Calculated properties

## LiMnCrO4 (space group Imma)
r²SCAN+U results
formation energy: -2.23 eV atom⁻¹

## CsSH (space group P4mm)
r2SCAN results
formation energy: -0.92 eV atom⁻¹
lab value: CsSH (Pm-3m): formation enthalpy = -263.2 kJ/mol

## Al2VO4(AsO4) (space group C2)
r²SCAN+U results
formation energy: -2.50 eV atom⁻¹

## NaTlFe2O6 (space group R3)
r²SCAN+U results
formation energy: -1.25 eV atom⁻¹

## Tl3SbS4 (space group I-43m)
r²SCANh results
formation energy: -0.38 eV atom⁻¹

## KBaNb2O6 (space group P4/mmm)
PBE results
formation energy: -2.71 eV atom⁻¹

## Ba2CrO4 (space group C2/m)
r²SCAN+U results
formation energy: -2.75 eV atom⁻¹

## 1T-MnS2
r2SCAN results
formation energy: -0.78 eV atom⁻¹
lab value: MnS2 (Pa-3): formation enthalpy = -53.5 kcal/mol (298 K)